Calculated properties

compound & case & functional & remark & result \\
\hline
bare Al(111) & ordered monolayer of the thiol C2H6S (R-SH → RS* + ½ H2, R = ethyl), 4.84 molecules per nm², 1 per cell & rev-vdW-DF2 & - & average number of bonds to the surface 2 per molecule; average S(molecule)–Al(surface) bond distance 2.45 angstrom \\
a-InZnO (In:Zn = 1:1) & O atom (bonded to 2 In and 2 Zn; 3.79 Å from the defect) at an O vacancy with one H 3.4 Å away (charge -1; as H on metal; the missing O was bonded to 3 In and 1 Zn; the metals nearest to the vacant site are Zn at 1.6 Å, In at 1.9 Å, In at 1.9 Å, In at 2.8 Å and In at 3.4 Å) & DFT-r2SCAN & such values missed their lab check; a learned potential made the glass; it may ionize in a larger cell; metals trap two of the electrons, and in HSE06 such forms are almost never as stable as charge +1 & ¹⁷O quadrupole coupling constant (C_Q) 4.71 MHz; electric-field-gradient (EFG) asymmetry η 0.41 \\